DFT results

Q: What does PBE0-D3(BJ)//ωB97X-D3(BJ) give for the gas-phase ion-pair formation e⁻ + SnCl2(PMe3) → SnCl(PMe3)⁺ + Cl⁻ + e⁻ (remark: not checked against measurements)?
A: The thermodynamic energy threshold E_thr at 0 K is 6.37 eV.

Task: estimate the ωB97M-V//ωB97X-D3(BJ) result for the gas-phase dissociation AlH3(NCMe)⁺ → AlH2(NCMe)⁺ + H (NCMe: acetonitrile) (remark: not checked against measurements).
Answer: E_diss at 0 K 0.29 eV

Task: estimate the r2SCAN with HSE06 band edges result for Re_Ga in IGZO (R3m) (remark: an unsure finite-size correction).
Answer: no-phonon line energy for electron trapping by the defect in charge state +3 1.87 eV, Franck–Condon shift for electron capture at charge +3 0.78 eV, mean phonon energy E_ph for capture of an electron by the +3 charge state 81 meV, lower limit on the Huang–Rhys factor for electron capture by a center of charge +3 9.7, classical NMP barrier (e⁻ capture, initial charge state +3) 0.38 eV and PL band width W(300 K) for electron capture by the +3 state 0.62 eV

Task: estimate the r2SCAN+rVV10 result for the reaction AsH3(g) → AsH2* + H* (dissociative adsorption) at the two atoms of one dimer (bare Si and bare Si) on otherwise Cl-covered Si(001)-2×1 (2.36 nm² cell).
Answer: ZPE shift of the forward reaction barrier, from the adsorbed state -0.09 eV, zero-point energy correction to the transition-state energy relative to the separated reactants 0.00 eV, zero-point vibrational energy (ZPVE) correction to the adsorption energy of the reactant before it reacts 0.09 eV and ZPE correction to the reaction energy, separated reactants → product 0.07 eV

Task: estimate the r2SCAN+rVV10 result for the reaction [C4H9S]* + HfCl4 → Cl* + [C4H9S]HfCl3 at a full inhibitor layer of butanethiol (bound by BuSH → C4H9S* + ½ H2; 5.6 per nm²), less one molecule per cell, on bare TiN(100) (1.78 nm² cell) (remark: not checked against measurements; from a constrained structure, not a true saddle; the constraint may raise the top; the products lie above the transition state; the reference layer relaxed to a lower form).
Answer: transition-state level, with the zero of energy at the separated reactants 0.51 eV

Q: What does r2SCAN+rVV10 give for the clean Ge(100) surface in the p(2×2) buckled-dimer reconstruction (1.28 nm² surface cell)?
A: The E_VBM − E_vac for the upper half of the slab is -4.97 eV and the conduction band minimum of the slab's upper half relative to vacuum is -4.65 eV.

Task: estimate the r2SCAN result for the non-symmetric (-9 3 4)/(7 -1 -16) boundary between C11b MoSi2 crystallites misoriented by 59°.
Answer: interfacial excess volume per unit area 0.32 Å, nearest-neighbour Si–Si spacing (minimum) 2.30 Å, nearest-neighbour Si–Mo spacing (minimum) 2.39 Å and nearest-neighbour Mo–Mo spacing (minimum) 2.88 Å

Q: What does r2SCAN+rVV10 give for a surface Mo atom (bonded to 10 Mo, and to C, O and Co of the adsorbate; 0.1 Å above the adsorbate-free surface's top heavy atom) beside the adsorbed product of the step Co(C5H5)(CO)* → Co(C5H5)* + CO* (earlier: CoCp(CO)2 dissociates at its bond to CO) on bare Mo(110) surface (θ = 0.89 nm⁻²) (remark: the product may have lower forms)?
A: The Mo-Mo bond length (min) is 2.70 Å, the largest bond length d(Mo–Mo) is 3.24 Å, the Mo(surface)-C(adsorbate) bond distance is 2.35 Å, the Mo(surface)-O(adsorbate) bond distance is 2.36 Å and the Mo(surface)-Co(adsorbate) bond distance is 2.85 Å.

Q: What does r2SCAN+rVV10//rev-vdW-DF2 give for the surface step Ta(CH3)3Cl* + AlH(CH3)2Cl* → Ta(CH3)4Cl* + AlH(CH3)Cl* on the aluminum-terminated (110) face of Al3Ta (remark: this method puts whole depositions too far uphill)?
A: The reaction energy at infinite separation of the adsorbed species is 0.39 eV.

Task: estimate the RPBE//r2SCAN+rVV10 result for the removal of one surface atom as Ir(g) on Ir(100) + 20.4 H/nm² (adsorbed on the bare surface) (1.18 nm² surface cell) (remark: not checked against measurements; an upper bound).
Answer: removal energy at the easiest site found, with any ligands taken from the surface 7.49 eV

Task: estimate the r2SCAN molecular dynamics result for the recoil ejection of NH4 from the surface of β-Si3N4(0001) with 6.0 NH2 and 6.0 NH per nm², then modified (added HCl: 2.7 per nm²) (kick along the outward normal to the group NH4 as a whole, which has no covalent bonds to the surface and whose N lies 1.01 Å below the highest atom, 1.50 nm² cell at 0 K) (remark: not checked against measurements).
Answer: estimated residual outward kinetic energy of NH4 after escape, for a recoil energy of 5.961 eV 0.15 eV and estimated residual outward kinetic energy of NH4 after escape, for a recoil energy of 8.298 eV 2.53 eV

Task: estimate the r2SCAN on HSE06 geometries result for the V_Zn-Sn_Zn complex in zinc monoxide (charge +2, spin 1, about Cs symmetry, nucleus: Zn with 4 O at 1.94 to 2.02 Å, 2.02 Å from the atom with the most spin, mean of 2 alike) (remark: the isotropic part lacks core polarization).
Answer: ⁶⁷Zn isotropic hyperfine interaction A_iso -9.74 MHz and ⁶⁷Zn anisotropic hyperfine constant b (A∥ = a + 2b) 1.25 MHz

Task: estimate the transition-state theory on rev-vdW-DF2//r2SCAN+rVV10 result for the reaction [C6H6N]* + Mo(PhEt)2 → [C6H6N]Mo(PhEt)* + PhEt (Mo(PhEt)2 = bis(ethylbenzene)molybdenum) at a full inhibitor layer of aniline (bound by aniline + OH* → C6H6N* + H2O; 4.5 per nm²) on a-Al2O3 with an OH site density of 7.2 sites/nm² (at a gas pressure of 10 Pa, in a 1.11 nm² simulation cell) (remark: not checked against measurements; crowded by its periodic images; from a constrained structure, not a true saddle; one patch of a glass that a learned potential made; the slab has a lower form; with estimated vibrations).
Answer: Arrhenius parameter E_a for the rate constant from the adsorbed state at 250 °C 4.28 eV and log10(k/s⁻¹) from the adsorbed state at 250 °C -29.0

Task: estimate the LAK on r2SCAN geometries result for β-phase Ga2O3 (C2/m) at a doping level of 3.2×10²¹ cm⁻³ (F substituting for 5.56% of the O atoms) (ordered array of neutral impurities, 3 nearest-neighbor Ga of which 1 tetrahedral, pure host's r2SCAN lattice, local symmetry C_s, spin-orbit coupling neglected) (remark: the same calculation in HSE06 missed its lab check; another form is close in energy, and other methods may prefer it).
Answer: Burstein–Moss shift ΔE_BM (undoped host, rigid bands, same electron concentration) 1.893 eV, Drude effective mass of the dopant-free host with as many conduction electrons, modelled with rigid bands 0.587 m_0 and ħω_p (unscreened, undoped host in the RBA, equal electron density) 2.73 eV

Q: What does BEEF-vdW on rescaled rev-vdW-DF2 geometries give for Ag in place of one Si atom 3.0 Å below the Si-terminated NiSi2(111) surface (remark: the same calculation in rev-vdW-DF2 missed its lab check on pure metals)?
A: The energy to replace one silicon atom with silver using the elemental solids as reservoirs is 0.73 eV and the E_seg (vs. equivalent site 4.6 Å deep, negative when this site is preferred) is 0.03 eV.

Task: estimate the PBEsol result for a cluster of 5 Co atoms on a MoSe2 monolayer (not reacted with the substrate) (remark: the same calculation in r2SCAN+rVV10 missed its lab check; rests on an intact structure that is metastable against reacting with the surface; the flat form isn't level).
Answer: energy of the heaped or upright form less the flat-lying form -1.26 eV

Task: estimate the HSE06 result for V_O in a-Ga-Zn-O (Ga:Zn = 2:1) (O site with 2 Ga + 1 Zn neighbours, averaged over 17 sites) (remark: a learned potential made the glass; probably too shallow; leaves out levels buried in the valence band).
Answer: E_KS − E_CBM for the filled defect level, q = 0 -2.44 eV

Q: What does r2SCAN + spin-orbit coupling + Boltzmann transport with a constant relaxation time give for Pd8In2Se (P4/mmm) (after r2SCAN structural relaxation) (remark: the same calculation in r2SCAN missed its lab check on Hall coefficients for a constant mean free path)?
A: The ordinary low-field Hall coefficient R_H for B ∥ a at 295 K (negative for electrons) is 1.29 ×10⁻¹⁰ m³/C, the initial slope dρ_H/dB of the ordinary Hall resistivity at 295 K for B ∥ c (negative if electron-like) is 3.06 ×10⁻¹⁰ m³/C and the orientation-averaged normal Hall coefficient at 295 K (low field, negative for n-type conduction) is 1.88 ×10⁻¹⁰ m³/C.

Q: What does PBE0-D3(BJ)//ωB97X-D3(BJ) give for the gas-phase reaction e + CoCl2(OH2) → CoCl(OH2) + Cl⁺ + 2e (remark: not checked against measurements)?
A: The thermodynamic energy threshold E_thr at 0 K is 16.81 eV.

Task: estimate the B3LYP-D4/C-PCM result for the third transition state in the aqueous cleavage of the Si-N bond of Si(NH2)F2-N(SiH3)2 (a cluster model of silicon nitride) by F⁻ (3 further explicit waters, etchant at 1 mol/L, associative path; at this point: H transfer).
Answer: silicon–nitrogen separation along the bond to the leaving group 1.963 Å and imaginary frequency (absolute value) 426 cm⁻¹

Task: estimate the r2SCAN result for an extra Pb atom in amorphous SiO2 (charge 0, mean over cells' lowest sites) (remark: a learned potential made the glass).
Answer: net Bader charge of Pb 0.56 e and total magnetization 1 Bohr magnetons

Task: estimate the PBEsol on HSE06 geometries result for N_O in hexagonal germanium(IV) oxide (charge 0, spin 1/2, about C1 symmetry, nucleus: O with 2 Ge at 1.74 Å, 2.96 Å from the atom with the most spin).
Answer: isotropic hyperfine parameter a for ¹⁷O -4.48 MHz, b(¹⁷O) in A∥ = a + 2b -1.90 MHz, ¹⁷O NQCC -7.39 MHz and net unpaired spin inside the atomic Voronoi polyhedron 0.011 electrons

Task: estimate the RPBE result for Mo on Co's site in Co (Fm-3m) (remark: this method missed its lab check).
Answer: triply degenerate eigenvalue of the elastic dipole tensor (> 0 for dilatation of the crystal) 5.2 eV

Task: estimate the r2SCAN+rVV10 result for a shorted capacitor of polar (Pca21) Hf0.5Zr0.5O2 (001) between Ti-ended TiN(111) electrodes (8 cation planes thick, ordered alloy, rock-salt TiN strained to fit the film, abrupt single-domain model, polarization counted from cubic fluorite, polarized from bottom to top, with one O vacancy between cation planes 7 and 8 from the bottom, on a site that is fourfold in the bulk, one per 79 Å², neutral cell, planes counted from the interface that the polarization points away from) (remark: not checked against measurements; the film became distorted at an interface).
Answer: electronic density of states D(E_F) in cation layer 7 0.14 per eV per cation and electronic density of states D(E_F) in cation layer 8 0.40 per eV per cation

Task: estimate the LAK ΔSCF on r2SCAN geometries result for a Zr atom (bonded to 5 O at 1.97 to 2.20 Å; 3.4 Å into the amorphous ZrO2 from the electrode's outer plane) in a stack of amorphous ZrO2 sandwiched between TiN(001) electrodes (remark: atoms' shifts narrowly missed their lab check; one small model of the interface; the stack has a lower, rebuilt form; a final state screened by an electron from the metal, up to 1 eV under the poorly screened one; the oxide's binding energies are probably too high).
Answer: Zr 3d core-level shift relative to the free ZrF4 molecule (solid BE from E_F, molecular BE from E_vac) -9.03 eV

Task: estimate the ωB97M-V/SMD//B3LYP-D4 result for aqueous SiH(NH2)2-NHSiH3 (before any attack on the bond shown by the dash).
Answer: Wiberg bond order (WBO) of the silicon–nitrogen bond to the leaving group 0.76, IAO charge on the central Si atom 1.52 e, intrinsic atomic orbital (IAO) charge of the departing nitrogen -1.20 e, ε_HOMO -9.382 eV and lowest unoccupied molecular orbital (LUMO) energy (state may be diffuse) 0.957 eV

Q: What does ωB97M-V//ωB97X-D3(BJ) give for gaseous BiS (name: bismuth monosulfide)?
A: The Bi(6p) character of the attached electron's orbital at the anion's equilibrium geometry is 67 %, the S(3p) character of the attached electron's orbital at the anion's equilibrium geometry is 31 % and the RMS radius of the excess-electron orbital in the relaxed anion is 2.1 Å.

Q: What does r2SCAN ΔSCF give for the H_i-Zn_Al complex in aluminium nitride (charge 0, atom: N with 1 H at 1.02 Å and 3 Al at 1.89 Å, 1.0 Å from the defect) (remark: such values missed their lab check)?
A: The N 1s binding energy shift with respect to the pristine bulk is 1.08 eV, the initial-state contribution to the N 1s core-level shift relative to the perfect crystal is 0.82 eV and the final-state contribution to the N 1s core-level shift relative to the perfect crystal is 0.26 eV.

Q: What does r2SCAN+rVV10 give for a neutral In atom on Ga's site in clean GaN(0001)-2×2 with Ga adatoms, strained by +3.0% in its plane (1.11 nm² surface cell) (remark: this method missed its lab check)?
A: The segregation energy from the fifth atomic layer to an adatom's place (negative if favourable) is -0.92 eV, the segregation energy from the fifth atomic layer to the top atomic layer (a site that bears an adatom) (negative if favourable) is -0.70 eV, the segregation energy from the fifth atomic layer to the top atomic layer (a threefold site) (negative if favourable) is -0.42 eV and the energy of segregation to atomic layer 3 from atomic layer 5 (negative values favor segregation) is 0.03 eV.

Task: estimate the harmonic transition-state theory on RPBE//rev-vdW-DF2 result for the reaction CH3* → CH2* + H* on Cu(111).
Answer: log10 k_f(200 °C) in s⁻¹ -1.6, log10 k_f(300 °C) in s⁻¹ 0.9, log10 k_f(400 °C) in s⁻¹ 2.6 and log10 of the reverse reaction rate per site in s⁻¹ at unit coverages and 300 °C 7.5

Q: What does r2SCAN + Boltzmann transport give for scandium monogermanide (Cmcm) (remark: this method missed its lab check)?
A: The electron-phonon resistivity at 295 K along [100] is 61.4 micro-ohm cm, the phonon-limited electrical resistivity along b at 295 K is 32.7 micro-ohm cm, the electron-phonon resistivity at 295 K along [001] is 11.0 micro-ohm cm and the ρ_ph,avg at 295 K (average over directions) is 21.8 micro-ohm cm.

Q: What does HSE06 give for N-vacancy defect near the interface between Al2O3 and Al0.25Ga0.75N(0001) (Al0.25Ga0.75N side of interface 1, 1.5 Å in, Ga face (0001) against Al2O3, bonded to 1 Al + 3 Ga) (remark: one site in one model; the defect moves or rebonds away from this site)?
A: The integrated spin density in charge state +1 is 0.00 Bohr magnetons and the shortest Al-Ga distance across the vacancy in charge state +1 is 3.24 Å.